Calculated properties

Compound; System; Functional; Remark; (+2/0) charge transition level above the VBM of 4H-SiC [eV]; (+1/0) charge transition level above the VBM of 4H-SiC [eV]
O vacancy near the interface of SiO2 on both polar faces of 4H-SiC; 5.0 Å into a-SiO2 from interface 1 (a-SiO2 on Si-face (0001) 4H-SiC), 2 Si neighbors; r²SCAN; "one site in one model; one charge is only metastable; the same calculation in HSE06 missed its lab check"; -0.46; -0.94